DFT results

At the r²SCAN with semicore states level, an O atom (bonded to 2 In and 1 Zn at 1.85 to 2.10 Å) in amorphous InGaZnO4 of low density (5.53 g/cm³) (defect-free, quenched sample 2) (remark: such values missed their lab check; a learned potential made the glass) shows a ¹⁷O NMR quadrupolar coupling parameter C_Q of 3.90 MHz.